Calculated properties

Compound; Symmetry; Case; Theory; Remark; Result
Ni2CuZn3; No. 123; (110) in-plane biaxial strain of +2%; PET-OMat-S (machine-learned potential); -; volume per atom 13 Å³ per atom
Ca2ZrTiO6; No. 38; -; GGA-PBEsol; -; "volumetric mass density 4.031 g/cm³; avg. NN distance rNN 1.983 Å; lattice parameter a 7.830 Å; cell length b 5.627 Å; cell length c 5.895 Å; average distance from the Ca site to its 5 nearest neighbors 2.469 Å"
ScCu3In2O6; No. 12; ε = -2.25% along [100], all other strain components zero; GGA-PBE; doubtful; "hole conductivity effective mass (directional harmonic mean) 3.247 mₑ; strain-induced change in total energy 7.250 meV/atom"
InGa2AlO6; No. 146; -; PBE0@PBE; -; calculated minimum direct energy gap 5.236 eV
TiCu; No. 187; -; MACE-MPA-0 (machine-learned potential); -; "elastic stiffness coefficient c11 128.9 GPa; elastic stiffness coefficient c12 153.9 GPa; elastic stiffness coefficient c13 86.09 GPa; elastic stiffness coefficient c33 188.0 GPa; elastic stiffness coefficient c44 23.05 GPa"
rock-salt VN; No. 225; -; SevenNet-l3i5 (machine-learned potential); without LO-TO splitting; maximum zone-center phonon frequency (no LO-TO splitting) 111 cm-1
Cs2GeI6; No. 225; [110] axis strained uniaxially by -3.6%; GGA-PBEsol; -; "volumetric mass density 5.076 g/cm³; avg. NN distance rNN 3.009 Å; d_min(Ge–first shell) 2.760 Å; longest Ge bond length in the first coordination shell 2.779 Å"
NbW2Si6; Fmmm; -1% uniaxial strain along [001]; GGA-PBEsol; -; "DOS near EF (about ±0.2 eV) 0.272 states/eV per atom; strain-induced change in total energy 2.023 meV/atom; uniaxial stress σ (positive in tension) -4.517 GPa"